Task: estimate the HSE06 ΔSCF on r2SCAN geometries result for an O atom (neighbours Ga at 1.87 Å (which has 4 O), Zn at 1.93 Å (4 O), In at 2.23 Å (6 O); 1.43 Å from the defect) at an O vacancy (charge +2; the missing O was bonded to 2 Ga and 1 Zn; nearest metals Zn at 2.0 Å, Ga at 2.3 Å, Ga at 2.6 Å, In at 3.0 Å and Ga at 3.7 Å) in amorphous In-Ga-Zn-O (In:Ga:Zn = 1:4:1) (remark: not checked against measurements; a learned potential made the glass; includes a lasting rearrangement of the glass; without the cell's charged background, about 0.2 eV higher per unit of positive charge).
Answer: O 1s core-level shift (CLS) from the mean O binding energy in the pristine film -0.23 eV

Q: What does r2SCAN ΔSCF on r2SCAN+rVV10 geometries give for an O atom (bonded to C and Si; one of 2 alike) of intact adsorbed Si(OEt)4 on clean C54-TiSi<sub>2</sub>(001) slab (at a coverage of 0.64/nm²) (remark: not checked against measurements; the thin slab distorts; the surface is metastable, as it has a lower form)?
A: The core-level O 1s binding-energy shift (relative to O bonded to C and Si in gaseous Si(OEt)4, after adding the adsorbate-free surface's work function) is -1.75 eV, the initial-state part of the O 1s shift (relative to O bonded to C and Si in gaseous Si(OEt)4, after adding the adsorbate-free surface's work function) is 0.15 eV and the final-state (screening) part of the O 1s shift (relative to O bonded to C and Si in gaseous Si(OEt)4, after adding the adsorbate-free surface's work function) is -1.90 eV.

Task: estimate the r2SCAN ΔSCF result for an O atom (neighbours Ga at 1.86 Å (which has 4 O), Zn at 1.89 Å (4 O), In at 2.15 Å (6 O)) in amorphous In-Ga-Zn oxide (In:Ga:Zn = 2:1:3) (defect-free, quenched sample 6) (remark: not checked against measurements; a learned potential made the glass).
Answer: O 1s core-level shift (CLS) from the mean O binding energy in the pristine film 0.38 eV

Task: estimate the HSE06 ΔSCF on HSE06+D3(BJ) geometries result for an O atom (bonded to 4 Hf at 2.09 to 2.39 Å; 4.6 Å from the defect's centre; 5.1 Å into the amorphous HfO2 from the other interface) at an O vacancy (charge +2; 4.2 Å into the amorphous HfO2 from the interface) in a stack of amorphous HfO2 on monolayer MoS2 (remark: atoms' shifts narrowly missed their lab check; one small model of the interface).
Answer: ΔBE(O 1s) vs. the interior mean of defect-free amorphous HfO<sub>2</sub> 0.79 eV

Q: What does LAK ΔSCF on r2SCAN geometries give for an O atom (neighbours Zn at 1.97 Å (which has 3 O), Zn at 1.98 Å (4 O), Zn at 1.98 Å (3 O), Zn at 1.98 Å (4 O); 2.65 Å from the defect) at an O vacancy (charge 0; the missing O was bonded to 4 Zn; nearest metals Zn at 1.5 Å, Zn at 1.8 Å, Zn at 1.9 Å, Zn at 2.5 Å and Zn at 3.3 Å) in amorphous gallium-zinc oxide (1:5 Ga:Zn) (remark: not checked against measurements; a learned potential made the glass)?
A: The O 1s core-level shift (CLS) from the mean O binding energy in the pristine film is -0.18 eV.

Q: What does HSE06 ΔSCF on r2SCAN+rVV10 geometries give for an O atom (in C2H7NOSb; bonded to H and Sb; accepting an H bond from O) of the adsorbed product of the step O-Sb(NMe2)2* + H2O → O-Sb(NMe2)(OH)* + HNMe2 (earlier: Sb(NMe2)3 binds at O-H and loses NMe2 as HNMe2) on α-cristobalite SiO2(101) with 4.9 single silanols per nm² (coverage 0.61 per nm²) (remark: not checked against measurements; the product may have lower forms; less sure, as electrons probably drifted into a level that the hole pulls down)?
A: The O 1s core-level shift with respect to O bound to 2 H atoms in gaseous H<sub>2</sub>O is -1.78 eV.

Q: What does r2SCAN ΔSCF on HSE06 geometries give for an O atom (bonded to 1 Ga at 1.84 Å and 2 Zn at 1.89 to 1.92 Å; 2.7 Å from the defect's centre; 1.4 Å into the amorphous InGa3Zn2O8 from the interface) at a Ga vacancy with added H (charge -2; 1.6 Å into the amorphous InGa3Zn2O8 from the interface) in a stack of a-Al<sub>2</sub>O<sub>3</sub>/a-InGa<sub>3</sub>Zn<sub>2</sub>O<sub>8</sub> stack (remark: atoms' shifts narrowly missed their lab check; one small model of the interface; includes a wider rearrangement of the stack; atoms move off their sites)?
A: The ΔBE(O 1s) vs. the interior mean of defect-free amorphous InGa<sub>3</sub>Zn<sub>2</sub>O<sub>8</sub> is -1.38 eV.

Q: What does HSE06 ΔSCF on r2SCAN geometries give for In<sub>Hf</sub>–C<sub>O</sub> in monoclinic hafnium(IV) oxide [P2<sub>1</sub>/c] (charge +3, on the O site with 3 Hf at 2.04 to 2.14 Å, atom: O with 1 C at 1.40 Å and 2 Hf at 2.13 to 2.18 Å, 1.4 Å from the defect) (remark: such values missed their lab check)?
A: The O 1s BE shift referenced to the same crystallographic site in the pristine host is 2.47 eV and the O 1s XPS chemical shift vs. the mean of all oxygen sites in the defect-free crystal is 2.21 eV.

Q: What does HSE06 ΔSCF give for an O atom (bonded to 1 H at 0.97 Å and 3 Ga at 1.92 to 2.21 Å; bonded to the added H; 5.8 Å into the β-Ga2O3 from the interface) at an O vacancy with added 2 H (charge +2; 2.4 Å into the β-Ga2O3 from the interface) in a stack of a-Al<sub>2</sub>O<sub>3</sub>/(-201) β-Ga<sub>2</sub>O<sub>3</sub> heterostructure (remark: atoms' shifts narrowly missed their lab check; one small model of the interface; the glass has partly ordered)?
A: The O 1s binding energy shift with respect to the same atom without the defect is 2.86 eV.

Q: What does HSE06 ΔSCF on r2SCAN geometries give for the O atom (of those within 4 Å) whose 1s level changes most at an O vacancy (charge +2) in amorphous gallium-zinc oxide (1:1 Ga:Zn) (remark: not checked against measurements; a learned potential made the glass; without the cell's charged background, about 0.2 eV higher per unit of positive charge; most sites include a lasting rearrangement of the glass)?
A: The average O 1s BE shift for the 5 sites with 3 Ga and 1 Zn nearest neighbors (vs. the O mean in the defect-free film) is 1.05 eV and the average O 1s BE shift for the 7 sites with 1 Ga and 2 Zn nearest neighbors (vs. the O mean in the defect-free film) is -0.18 eV.

Q: What does HSE06 ΔSCF give for an O atom (bonded to 2 Ga at 1.88 to 1.94 Å and 1 Zn at 1.93 Å; 2.9 Å from the defect's centre; 3.5 Å into the amorphous InGaZnO4 from the interface) at an O vacancy with added 2 Cl (charge 0; 1.9 Å into the amorphous InGaZnO4 from the interface) in a stack of amorphous SiO<sub>2</sub> on an amorphous InGaZnO<sub>4</sub> substrate (structural model 2) (remark: atoms' shifts narrowly missed their lab check; one small model of the interface; includes a wider rearrangement of the stack)?
A: The O 1s binding energy shift with respect to the same atom without the defect is -0.40 eV.

Q: What does HSE06 ΔSCF give for an O atom (bonded to 1 Zr at 1.91 Å and 1 Hf at 1.95 Å with an angle of 154°; 2.2 Å from the defect's centre; 0.8 Å into the orthorhombic Hf0.5Zr0.5O2 from the interface) at an O vacancy (charge +2; 3.0 Å into the orthorhombic Hf0.5Zr0.5O2 from the interface) in a stack of layer of (100)-oriented o-Hf<sub>0.5</sub>Zr<sub>0.5</sub>O<sub>2</sub> with an amorphous SiO<sub>2</sub> underlayer (remark: atoms' shifts narrowly missed their lab check; one small model of the interface; the alloy is an ordered stand-in)?
A: The O 1s binding energy shift with respect to the same atom without the defect is 0.42 eV.

Task: estimate the LAK ΔSCF on r2SCAN geometries result for an O atom (of a hydroxyl; neighbours In at 2.23 Å (which has 6 O), In at 2.38 Å (5 O), In at 2.59 Å (5 O); H at 0.986 Å; 0.99 Å from the defect) at interstitial H (charge -1; as a hydroxyl; nearest metals In at 2.5 Å, In at 2.6 Å, In at 2.8 Å, In at 2.9 Å and In at 3.0 Å) in am-In<sub>2</sub>O<sub>3</sub> (remark: a learned potential made the glass; it may ionize in a larger cell; metals trap two of the electrons, and in HSE06 such forms are almost never as stable as charge +1; includes a lasting rearrangement of the glass; without the cell's charged background, about 0.2 eV higher per unit of positive charge).
Answer: O 1s core-level shift (CLS) from the mean O binding energy in the pristine film 0.88 eV

Q: What does HSE06 ΔSCF on r2SCAN geometries give for an O atom (of a hydroxyl; neighbours Ga at 1.88 Å (which has 4 O), Zn at 2.07 Å (4 O); H at 0.969 Å; 0.97 Å from the defect) at interstitial H (charge -1; as a hydroxyl; nearest metals Ga at 2.4 Å, Zn at 2.6 Å, In at 3.0 Å, Ga at 3.1 Å and Ga at 3.5 Å) in amorphous In-Ga-Zn-O (In:Ga:Zn = 1:2:1) (remark: a learned potential made the glass; it may ionize in a larger cell; metals trap two of the electrons, and in HSE06 such forms are almost never as stable as charge +1; without the cell's charged background, about 0.2 eV higher per unit of positive charge)?
A: The O 1s core-level shift (CLS) from the mean O binding energy in the pristine film is 1.83 eV.

Q: What does HSE06 ΔSCF on r2SCAN geometries give for an O atom (neighbours Ga at 1.84 Å (which has 4 O), Ga at 1.86 Å (4 O), Ga at 2.00 Å (4 O); 3.69 Å from the defect) at interstitial H (charge -1; as H on metal; nearest metals Ga at 1.7 Å, Zn at 1.8 Å, Ga at 2.7 Å, Ga at 3.1 Å and In at 3.2 Å) in amorphous In-Ga-Zn-O (In:Ga:Zn = 2:3:1) (remark: not checked against measurements; a learned potential made the glass; usually not the lowest form at this charge; without the cell's charged background, about 0.2 eV higher per unit of positive charge)?
A: The O 1s core-level shift (CLS) from the mean O binding energy in the pristine film is 0.58 eV.

Task: estimate the r2SCAN ΔSCF result for an O atom (neighbours Ga at 1.90 Å (which has 4 O), Zn at 2.01 Å (4 O), In at 2.17 Å (5 O), In at 2.28 Å (6 O)) in amorphous In-Ga-Zn oxide (In:Ga:Zn = 3:1:1) (defect-free, quenched sample 6) (remark: not checked against measurements; a learned potential made the glass).
Answer: O 1s core-level shift (CLS) from the mean O binding energy in the pristine film 0.46 eV

Q: What does r2SCAN ΔSCF give for an O atom (neighbours Ga at 1.85 Å (which has 4 O), Ga at 1.93 Å (5 O), Ga at 1.93 Å (5 O); 3.09 Å from the defect) at an O vacancy (charge 0; the missing O was bonded to 3 Ga; nearest metals Ga at 1.6 Å, Ga at 1.7 Å, Ga at 2.3 Å, Ga at 2.9 Å and Ga at 3.1 Å) in amorphous indium-gallium oxide (1:2 In:Ga) (remark: not checked against measurements; a learned potential made the glass)?
A: The O 1s core-level shift (CLS) from the mean O binding energy in the pristine film is 0.19 eV.

Task: estimate the r2SCAN ΔSCF result for an O atom (neighbours Ga at 1.81 Å (which has 4 O), Zn at 1.93 Å (4 O), Ga at 2.21 Å (5 O); 2.85 Å from the defect) at interstitial H (charge -1; as H on metal; nearest metals Zn at 1.6 Å, Zn at 1.7 Å, Ga at 2.7 Å, Zn at 3.0 Å and Ga at 3.5 Å) in amorphous gallium-zinc oxide (1:2 Ga:Zn) (remark: not checked against measurements; a learned potential made the glass; usually not the lowest form at this charge; includes a lasting rearrangement of the glass; without the cell's charged background, about 0.2 eV higher per unit of positive charge).
Answer: O 1s core-level shift (CLS) from the mean O binding energy in the pristine film -0.89 eV

Task: estimate the PBEsol ΔSCF on HSE06 geometries result for an O atom (bonded to 1 B at 1.37 Å and 1 Si at 1.66 Å with an angle of 144°; bonded to the added B; 5.4 Å into the amorphous Si4O5N2 from the interface) at a Si dangling bond (backed by two N and one O) with B in place of the Si (charge 0; 4.0 Å into the amorphous Si4O5N2 from the interface) in a stack of Si<sub>4</sub>O<sub>5</sub>N<sub>2</sub>/Si(001) interface (remark: atoms' shifts narrowly missed their lab check; one small model of the interface).
Answer: ΔBE(O 1s) vs. the interior mean of defect-free amorphous Si<sub>4</sub>O<sub>5</sub>N<sub>2</sub> 0.33 eV, ΔE<sub>init</sub>(O 1s) relative to the mean binding energy inside defect-free a-Si<sub>4</sub>O<sub>5</sub>N<sub>2</sub> 0.37 eV and screening contribution to the O 1s binding-energy shift with respect to the average inside the a-Si<sub>4</sub>O<sub>5</sub>N<sub>2</sub> without the defect -0.04 eV

Task: estimate the PBEsol ΔSCF on HSE06 geometries result for an O atom (bonded to 1 Si at 1.64 Å and 2 Hf at 2.30 to 2.31 Å; 3.3 Å from the defect's centre; 0.9 Å into the amorphous HfO2 from the interface) at interstitial H (charge +1; 0.9 Å into the amorphous SiO2 from the interface) in a stack of a-HfO<sub>2</sub>/a-SiO<sub>2</sub> stack (remark: atoms' shifts narrowly missed their lab check; one small model of the interface).
Answer: O 1s binding energy shift with respect to the same atom without the defect 0.22 eV, initial-state term of ΔE<sub>B</sub>(O 1s) relative to the same atom in the defect-free model 0.22 eV and final-state (screening) contribution to the O 1s binding energy shift relative to the same atom in the defect-free structure 0.00 eV

Q: What does r2SCAN ΔSCF on r2SCAN+rVV10 geometries give for an O atom (bonded to 3 Ir of the surface) of the adsorbed product of the step MoO2Cl2 → MoOCl2* + O* on bare (111)-oriented iridium surface (at a coverage of 0.98/nm²) (remark: not checked against measurements; the product may have lower forms)?
A: The ΔBE(O 1s) vs. O bonded to Mo in MoO<sub>2</sub>Cl<sub>2</sub>(g) (adsorbate-free surface work function Φ added) is -2.73 eV, the O 1s BE shift, initial-state part (adsorbate-free surface WF added, reference: O bonded to Mo in gas-phase MoO<sub>2</sub>Cl<sub>2</sub>) is 0.79 eV and the O 1s BE shift due to final-state effects, referenced to O bound to Mo in MoO<sub>2</sub>Cl<sub>2</sub> vapor (WF of the adsorbate-free surface added to the BE) is -3.52 eV.

Task: estimate the r2SCAN ΔSCF result for a Hf<sub>Ge</sub> center in hexagonal germanium(IV) oxide (charge 0, atom: O with 1 Ge at 1.73 Å and 1 Hf at 1.94 Å, 1.9 Å from the defect) (remark: such values missed their lab check).
Answer: O 1s core-level binding energy shift from the defect-free crystal -0.68 eV, initial-state O 1s binding-energy shift with respect to the pristine crystal -0.59 eV and final-state term of the O 1s CLS (referenced to the defect-free bulk) -0.09 eV

Q: What does PBEsol ΔSCF on r2SCAN geometries give for F on O's site next to Na on Mg's site in MgO [Fm-3m] (charge 0, atom: O with 5 Mg at 2.00 to 2.09 Å and 1 Na at 2.19 Å, 2.2 Å from the defect) (remark: such values missed their lab check)?
A: The O 1s core-level binding energy shift from the defect-free crystal is -0.45 eV.

Task: estimate the LAK ΔSCF on r2SCAN geometries result for an O atom (bonded to 1 Al at 1.83 Å and 2 Hf at 2.02 to 2.19 Å; bonded to the added Al; 1.9 Å into the monoclinic HfO2(010) from the electrode's outer plane) at Al on Ti's site (in the electrode's outer plane) in a stack of monoclinic HfO<sub>2</sub>(010) sandwiched between TiN(001) electrodes with an excess of 7.5 O atoms/nm² (remark: atoms' shifts narrowly missed their lab check; one small model of the interface).
Answer: O 1s binding energy shift with respect to the same atom without the defect 0.14 eV

Task: estimate the RPBE ΔSCF on r2SCAN+rVV10 geometries result for an O atom (bonded to C and Si, and to Mo of the surface; one of 2 alike) of intact adsorbed SiPh(OMe)3 on bare Mo(110) (coverage 0.65 per nm²) (remark: not checked against measurements).
Answer: core-level O 1s binding-energy shift (relative to O bonded to C and Si in gaseous SiPh(OMe)3, after adding the adsorbate-free surface's work function) 0.01 eV

Q: What does r2SCAN ΔSCF on HSE06 geometries give for an O atom (bonded to 1 Si at 1.62 Å and 1 Hf at 1.95 Å with an angle of 144°; 4.9 Å from the defect's centre; 2.0 Å into the amorphous SiO2 from the SiO2/HfO2 interface nearest the channel's upper face) at an O vacancy (charge 0; 0.6 Å into the amorphous SiO2 from the SiO2/HfO2 interface nearest the channel's upper face) in a stack of HfO<sub>2</sub> on Si(110) with an interfacial SiO<sub>2</sub> layer (remark: atoms' shifts narrowly missed their lab check; one small model of the interface)?
A: The O 1s binding energy shift with respect to the same atom without the defect is -0.09 eV.

Task: estimate the HSE06 ΔSCF on r2SCAN geometries result for an O atom (neighbours Ga at 1.93 Å (which has 5 O), Ga at 1.94 Å (4 O), Ga at 1.97 Å (3 O), Zn at 2.25 Å (6 O); 2.79 Å from the defect) at an O vacancy holding one H (charge -1; as H on metal; the missing O was bonded to 3 Ga; nearest metals Ga at 1.6 Å, Ga at 1.7 Å, Ga at 2.1 Å, Ga at 3.2 Å and Ga at 3.6 Å) in amorphous Ga-Zn oxide (Ga:Zn = 5:1) (remark: not checked against measurements; a learned potential made the glass; metals trap two of the electrons; without the cell's charged background, about 0.2 eV higher per unit of positive charge).
Answer: O 1s core-level shift (CLS) from the mean O binding energy in the pristine film 0.22 eV

Q: What does r2SCAN ΔSCF give for Mg<sub>Al</sub>–C<sub>O</sub> in α-aluminum(III) oxide (charge +1, atom: O with 1 C at 1.59 Å, 2 Al at 1.87 to 1.98 Å and 1 Mg at 2.04 Å, 1.6 Å from the defect) (remark: such values missed their lab check)?
A: The O 1s core-level binding energy shift from the defect-free crystal is 1.48 eV, the initial-state O 1s binding-energy shift with respect to the pristine crystal is 1.98 eV and the final-state term of the O 1s CLS (referenced to the defect-free bulk) is -0.50 eV.

Q: What does r2SCAN ΔSCF give for an O atom (bonded to 4 Hf at 2.15 to 2.74 Å; 2.0 Å from the defect's centre; 3.9 Å into the monoclinic HfO2(010) from the electrode's outer plane) at an O vacancy (4.4 Å into the monoclinic HfO2(010) from the electrode's outer plane) in a stack of m-HfO<sub>2</sub>(010) clad between W(110) electrode layers (remark: atoms' shifts narrowly missed their lab check; one small model of the interface; a lower structure may be missing; the shift's zero is unsure by a few tenths of an eV)?
A: The ΔE<sub>B</sub>(O 1s) with respect to the mean E<sub>B</sub> 3 to 5.5 Å from the metal in monoclinic HfO<sub>2</sub>(010) without the defect is 0.42 eV.

Q: What does PBEsol ΔSCF on r2SCAN+rVV10 geometries give for an O atom (bonded to C, and to La of the surface; accepting an H bond from O) of intact adsorbed acetylacetone (enol) on La<sub>2</sub>O<sub>3</sub>(0001) (hexagonal phase, clean surface) (at a coverage of 0.83/nm²) (remark: its lab check passed, but had no case like this; the substrate's O line converged slowly; at best metastable, as a reacted form is lower; a little less sure, as it converged slowly)?
A: The ΔE<sub>B</sub>(O 1s) relative to the substrate line is 2.08 eV.

Q: What does PBEsol ΔSCF on HSE06 geometries give for an O atom (bonded to 3 Hf at 2.03 to 2.14 Å; 2.7 Å from the defect's centre; 4.0 Å into the amorphous HfO2 from the interface) at interstitial O (charge -2; 2.7 Å into the amorphous HfO2 from the interface) in a stack of a-HfO<sub>2</sub>/a-In<sub>3</sub>GaZn<sub>2</sub>O<sub>8</sub> stack (remark: atoms' shifts narrowly missed their lab check; one small model of the interface; includes a wider rearrangement of the stack; atoms move off their sites)?
A: The ΔBE(O 1s) vs. the interior mean of defect-free amorphous HfO<sub>2</sub> is -0.70 eV, the ΔE<sub>init</sub>(O 1s) relative to the mean binding energy inside defect-free a-HfO<sub>2</sub> is -0.69 eV and the screening contribution to the O 1s binding-energy shift with respect to the average inside the a-HfO<sub>2</sub> without the defect is -0.01 eV.

Task: estimate the LAK ΔSCF on r2SCAN geometries result for an O atom (neighbours In at 2.10 Å (which has 5 O), In at 2.11 Å (6 O), In at 2.14 Å (5 O), In at 2.34 Å (6 O); 2.11 Å from the defect) at an O vacancy (charge +2; the missing O was bonded to 4 In; nearest metals In at 2.1 Å, In at 2.4 Å, In at 2.6 Å, In at 3.1 Å and In at 3.1 Å) in amorphous indium-zinc oxide (5:1 In:Zn) (remark: not checked against measurements; a learned potential made the glass; without the cell's charged background, about 0.2 eV higher per unit of positive charge).
Answer: O 1s core-level shift (CLS) from the mean O binding energy in the pristine film 0.74 eV